Formula	Symmetry	Case	Method	Remark	Result
MgCu2-type SrAl2	Fd-3m	-	DFT (r2SCAN)	-	root-mean-square Fermi speed ⟨v_F²⟩^(1/2) 7.76 10⁵ m/s; plasma frequency along the a axis 5.39 eV; ω_p,b 5.39 eV; plasma frequency for light polarized along c 5.39 eV
orthorhombic Al1 B2 Ti2	Cmmm	-	DFT (r2SCAN)	-	volume 11.3 Å³ per atom
tetragonal Hf2 Ni1	I4/mcm	-	DFT (r2SCAN)	-	root-mean-square Fermi speed ⟨v_F²⟩^(1/2) 2.22 10⁵ m/s; plasma frequency along the a axis 1.87 eV; ω_p,b 1.87 eV; plasma frequency for light polarized along c 2.29 eV
AgPb7Al16Se16S16	P2	-	HSEsol	the magnetic order is undecided	site magnetic moment (max.) 0.24 μB; volume magnetization μ_0M 0.01 T
CsSc3Sb2Te2	R-3m	-	r2SCAN+rVV10	-	volume 30.0 Å³ per atom
rhombohedral Co3 Mn1 Ti2(01-15) surface	R-3m	-	DFT (r2SCAN)	-	electron work function 4.39 eV
trigonal Ir2 La4 O9(10-10) surface	P321	-	DFT (r2SCAN)	-	specific surface energy 0.97 J/m²
rhombohedral Mg5 S1 Se3 Te1	R3m	temperature: 1000, phases: crystal	r2SCAN+D3	-	V_cryst (AIMD, 1000 K) 21.90 Å³ per atom